a lone Cu adatom on the Al-alloyed Co(0001) surface, with Al in 25% of top-layer sites was studied in r2SCAN+rVV10 (remark: this method missed its lab check on metal adatoms; the added element's arrangement is assumed), where its E_ads (vs. isolated atom, negative = bound) equals -3.356 eV. an isolated Ir adatom on Ir(111) with 0.25 ML of Mo substituted into the surface layer was studied in PBEsol (remark: the same calculation in r2SCAN+rVV10 missed its lab check on metal adatoms; the added element's arrangement is assumed), where its E_ads (vs. isolated atom, negative = bound) equals -6.817 eV. Within r2SCAN+rVV10, a lone Cu adatom on the Zn-alloyed Mo(110) surface, with Zn in 25% of top-layer sites (remark: this method missed its lab check on metal adatoms; the added element's arrangement is assumed) is found to have an E_ads (vs. isolated atom, negative = bound) of -3.660 eV. Within RPBE, a single Cu adatom on Pd(100) (remark: the same calculation in r2SCAN+rVV10 missed its lab check on metal adatoms; the slab's magnetism may be an artefact) is found to have an E_ads (vs. isolated atom, negative = bound) of -2.809 eV. Within r2SCAN+rVV10, a single Ni adatom on θ-TaN(0001), with a full layer of NH in the places of the next N (remark: this method missed its lab check on metal adatoms; the program warned about an electronic state; the slab's magnetism may be an artefact; an idealized termination) is found to have an E_ads (vs. isolated atom, negative = bound) of -2.650 eV. Within r2SCAN+rVV10, an individual Al atom on the (111) surface of Pt (remark: this method missed its lab check on metal adatoms; the program warned about an electronic state) is found to have an E_ads (vs. isolated atom, negative = bound) of -5.277 eV. an isolated Rh adatom on H-covered Si(111) (H bound 1:1 to the top-layer Si atoms) was studied in rev-vdW-DF2 (remark: the same calculation in r2SCAN+rVV10 missed its lab check on metal adatoms; it lies within the top layers, so is no ordinary adatom), where its E_ads (vs. isolated atom, negative = bound) equals -4.839 eV. a single Ru adatom on a (1×1) Au bilayer on Ru(0001) was studied in RPBE (remark: the same calculation in r2SCAN+rVV10 missed its lab check on metal adatoms; the adatom is metastable, as it's lower once it enters or rearranges the surface; the added element's arrangement is assumed), where its E_ads (vs. isolated atom, negative = bound) equals -3.171 eV. Within rev-vdW-DF2, a single Pd adatom on graphene (remark: the same calculation in r2SCAN+rVV10 missed its lab check on metal adatoms) is found to have an E_ads (vs. isolated atom, negative = bound) of -1.320 eV. Within r2SCAN+rVV10, a single Ce adatom on Ag(111) (remark: this method missed its lab check on metal adatoms) is found to have an E_ads (vs. isolated atom, negative = bound) of -3.467 eV. Within r2SCAN+rVV10, the Ru adatom on pseudomorphic 2 ML Mo/Ta(110) (remark: this method missed its lab check on metal adatoms; the added element's arrangement is assumed) is found to have an E_ads (vs. isolated atom, negative = bound) of -5.934 eV. an adsorbed Mo monomer on the clean (001) surface of beta-Mo2N was studied in rev-vdW-DF2 (remark: the same calculation in r2SCAN+rVV10 missed its lab check on metal adatoms; the adatom is metastable, as it's lower once it enters or rearranges the surface), where its E_ads (vs. isolated atom, negative = bound) equals -4.559 eV. Within PBEsol, an isolated W adatom on W(110) with 0.25 ML of Ti substituted into the surface layer (remark: the same calculation in r2SCAN+rVV10 missed its lab check on metal adatoms; the added element's arrangement is assumed) is found to have an E_ads (vs. isolated atom, negative = bound) of -7.643 eV. Within PBEsol, W/Cu(100) (single adatom, 1.5% biaxial tensile strain) (remark: the same calculation in r2SCAN+rVV10 missed its lab check on metal adatoms; functionals disagree on its spin) is found to have an E_ads (vs. isolated atom, negative = bound) of -4.220 eV. Within r2SCAN+rVV10, a single Ir adatom on Rh(111) (remark: this method missed its lab check on metal adatoms; functionals disagree on its spin; the slab's magnetism may be an artefact) is found to have an E_ads (vs. isolated atom, negative = bound) of -5.158 eV. Within RPBE, a lone Co adatom on Ti-terminated TiN(111) with nothing else adsorbed (remark: the same calculation in r2SCAN+rVV10 missed its lab check on metal adatoms; functionals disagree on its spin; the slab's magnetism may be an artefact) is found to have an E_ads (vs. isolated atom, negative = bound) of -3.961 eV. a single Ir adatom on Al(111) was studied in r2SCAN+rVV10 (remark: this method missed its lab check on metal adatoms; the adatom is metastable, as it's lower once it enters or rearranges the surface), where its E_ads (vs. isolated atom, negative = bound) equals -6.720 eV. Within HSE06+D3(BJ)//r2SCAN+rVV10, a single C adatom on monolayer WSe2 (remark: not checked against measurements; the adatom is metastable, as it's lower once it enters or rearranges the surface) is found to have an E_ads (vs. isolated atom, negative = bound) of -4.100 eV. Within PBEsol, a single Ru adatom on bare α-Al2O3(0001) (remark: the same calculation in r2SCAN+rVV10 missed its lab check on metal adatoms; functionals disagree on its spin) is found to have an E_ads (vs. isolated atom, negative = bound) of -2.204 eV. a single Cu adatom on Zr(0001) was studied in PBEsol (remark: the same calculation in r2SCAN+rVV10 missed its lab check on metal adatoms), where its E_ads (vs. isolated atom, negative = bound) equals -3.830 eV. Within rev-vdW-DF2, a single H adatom on monolayer MoS2 (remark: not checked against measurements) is found to have an E_ads (vs. isolated atom, negative = bound) of -0.797 eV. Within RPBE, a single Si adatom on Ni(111) (remark: not checked against measurements) is found to have an E_ads (vs. isolated atom, negative = bound) of -4.692 eV.